Simulation summary

amorphous Ga-Zn oxide (Ga:Zn = 5:1), Ga atom (bonded to 4 O; to 5 O without the defect; 2.27 Å from the defect) at an O vacancy (charge +2; the missing O was bonded to 3 Ga and 1 Zn; nearest metals Ga at 2.1 Å, Ga at 2.3 Å, Ga at 2.8 Å, Zn at 2.9 Å and Ga at 3.1 Å) by r2SCAN (remark: not checked against measurements; a learned potential made the glass; includes a lasting rearrangement of the glass; without the cell's charged background, about 0.2 eV higher per unit of positive charge; with the core hole its sign may differ) -> Ga 1s XPS binding energy shift (initial-state approximation) referenced to the mean of all Ga sites in the defect-free film 0.15 eV, Ga 1s binding energy shift without final-state effects, relative to the same atom in the absence of the defect 0.37 eV
vacant O site in low-density amorphous InGaZnO4 (mass density 4.75 g/cm³), sample #7 (168 atoms), Fermi level at the CBM, relative to ½O2 by HSE06 (relaxed in HSE06) (remark: a learned potential made the glass; not checked against measurements) -> sum of the lowest formation energy and the long-range migration barrier, charge +2 4.38 eV